{"formula": "TiN(111), with a full layer of O in the places of the next N, and H on one O in three", "case": "C atom (in C6H16N, which has no bond to the surface; bonded to 3 H and C; one of 3 alike) of reacted NEt3 (turned into C6H16N (with H from the slab, with no bond to the surface)), coverage 1.08 per nm²", "xc": "r2SCAN+rVV10", "remark": "an idealized termination; other products may be lower", "length of the C–H bond [Å]": 1.09, "d_C-C [Å]": 1.52, "vertical offset Δz from the highest non-H atom of the pre-adsorption surface [Å]": 2.8}
{"formula": "(101) surface of α-cristobalite SiO2 with a single-silanol density of 4.9 nm⁻²", "case": "C atom (in C9H17HfN2O3; bonded to H, 2 C and Hf) of the adsorbed product of the step O-Hf(C5H5)(NMe2)2* + O3 → O-Hf(NMe2)2(C5H5O3)* (earlier: HfCp(NMe2)3 binds at O-H and loses NMe2 as HNMe2), coverage 0.61 per nm²", "xc": "r2SCAN+rVV10", "remark": "the product may have lower forms", "length of the C–H bond [Å]": 1.10, "min. C-C bond distance [Å]": 1.48, "longest C–C bond length [Å]": 1.54, "length of the C–Hf bond [Å]": 2.27, "vertical offset Δz from the highest non-H atom of the pre-adsorption surface [Å]": 2.5}
{"formula": "hydroxylated (-111) face of monoclinic-phase ZrO2 bearing 4.5 bridging OH groups per square nanometer", "case": "C atom (bonded to 3 H and C; one of 2 alike) of intact adsorbed iPrOH, coverage 0.75 per nm²", "xc": "r2SCAN+rVV10", "remark": "a bond of the surface opens", "length of the C–H bond [Å]": 1.09, "d_C-C [Å]": 1.52, "vertical offset Δz from the highest non-H atom of the pre-adsorption surface [Å]": 2.1}
{"formula": "surface-hydroxylated (0001) α-Al2O3 (areal density of bridging OH = 15.3 nm⁻²)", "case": "C atom (in a molecule with no bond to the surface; bonded to 3 H and C) of intact adsorbed acetic acid, coverage 0.73 per nm²", "xc": "r2SCAN+rVV10", "length of the C–H bond [Å]": 1.09, "d_C-C [Å]": 1.50, "vertical offset Δz from the highest non-H atom of the pre-adsorption surface [Å]": 4.5}
{"formula": "clean Ru(0001)", "case": "C atom (bonded to 3 H and C; one of 2 alike) of intact adsorbed Ru(EtCp)2, coverage 0.99 per nm²", "xc": "r2SCAN+rVV10", "remark": "at best metastable, as a reacted form is lower", "length of the C–H bond [Å]": 1.09, "d_C-C [Å]": 1.52, "vertical offset Δz from the highest non-H atom of the pre-adsorption surface [Å]": 3.9}
{"formula": "clean W(110)", "case": "C atom (in CH3In; bonded to 3 H and In) of reacted InMe3 (split into CH3In (on W) and 2 × CH3 (on W)), coverage 0.88 per nm²", "xc": "r2SCAN+rVV10", "remark": "other products may be lower", "length of the C–H bond [Å]": 1.09, "length of the C–In bond [Å]": 2.15, "vertical offset Δz from the highest non-H atom of the pre-adsorption surface [Å]": 4.4}
{"formula": "bare, unpassivated (001) surface of the C54 polymorph of TiSi2", "case": "C atom (bonded to H and 2 C; 3.3 Å above the adsorbate-free surface's top heavy atom) of intact adsorbed pyridine, coverage 0.64 per nm²", "xc": "r2SCAN+rVV10", "remark": "the thin slab distorts; the surface is metastable, as it has a lower form", "length of the C–H bond [Å]": 1.08, "min. C-C bond distance [Å]": 1.36, "longest C–C bond length [Å]": 1.43}
{"formula": "pristine AlN(10-10)", "case": "C atom (bonded to H and 2 C; C-C 1.38 to 1.39 Å; one of 2 alike) of intact adsorbed pyridine, coverage 1.08 per nm²", "xc": "r2SCAN+rVV10", "length of the C–H bond [Å]": 1.08, "vertical offset Δz from the highest non-H atom of the pre-adsorption surface [Å]": 4.0}